Computed values

| Crystal | Case | Method | Remark | Formation energy (reference phases: Co(s), CH₄(g), H₂O(g), H₂(g)) [eV] |
|---|---|---|---|---|
| Co(CH3C(O)CHC(CH2)O)(acac)2 adsorbed on Co/Si-terminated CoSi(100) | acac: acetylacetonate | r²SCAN+rVV10//rev-vdW-DF2 | the same calculation in rev-vdW-DF2 missed its lab check; the slab's lower magnetic state isn't used | 14.40 |